Computed values

- rhombohedral scandium oxide (R-3), pressure: 4 GPa: AM05 enthalpy relative to the R-3c structure 61.06 meV/atom